* NdGa3(BO3)4 [R32], at 300 K: r²SCAN lattice thermal conductivity 5.0 W/m·K, lattice thermal conductivity κl in the absence of isotopic disorder 5.1 W/m·K, phonon thermal conductivity κph in grains of size 100 nm 4.1 W/m·K, phonon thermal diffusivity 1.9 mm²/s, isochoric heat capacity per unit volume 2.65 MJ/(m³ K), Cv-weighted anharmonic phonon linewidth as % of frequency 1.8
* NiTi3V2(PO4)6 [R3], at 600 K: r2SCAN+U lattice thermal conductivity 2.4 W/m·K, lattice thermal conductivity κl in the absence of isotopic disorder 2.4 W/m·K, phonon thermal conductivity κph in grains of size 100 nm 2.1 W/m·K, phonon thermal diffusivity 0.80 mm²/s, isochoric heat capacity per unit volume 2.95 MJ/(m³ K), Cv-weighted anharmonic phonon linewidth as % of frequency 4.6
* In2RhS4 [Imma], at 600 K: r²SCAN (remark: metallic, and in good metals electrons carry most of the heat; the lattice part leaves out scattering by electrons, so may be too high) lattice thermal conductivity 1.8 W/m·K, lattice thermal conductivity κl in the absence of isotopic disorder 1.8 W/m·K, phonon thermal conductivity κph in grains of size 100 nm 1.4 W/m·K, phonon thermal diffusivity 0.96 mm²/s, isochoric heat capacity per unit volume 1.90 MJ/(m³ K), Cv-weighted anharmonic phonon linewidth as % of frequency 3.9
* NiPtIrO6 [P-31c], at 600 K: r2SCAN+U lattice thermal conductivity 6.4 W/m·K, lattice thermal conductivity κl in the absence of isotopic disorder 6.4 W/m·K, phonon thermal conductivity κph in grains of size 100 nm 5.0 W/m·K, phonon thermal diffusivity 1.8 mm²/s, isochoric heat capacity per unit volume 3.53 MJ/(m³ K), Cv-weighted anharmonic phonon linewidth as % of frequency 2.0